Computed values

We ran one-shot HSE06 on r2SCAN+rVV10 orbitals and geometries on a free-standing (-111) film of 6 cation layers cut from monoclinic (P21/c) HfO2 (bare, doped with 1 Zr for Hf per 44 Å² cell, dopants in the outermost cation layer) (remark: not checked against measurements) and found that its solution energy (taking up monoclinic ZrO2 and giving off monoclinic HfO2) is -0.115 eV per Zr.